gaseous CuHCl⁺, rearranged, cation of: chlorohydridocopper by ωB97M-V//ωB97X-D3(BJ) → ground-state spin multiplicity (2S + 1) 1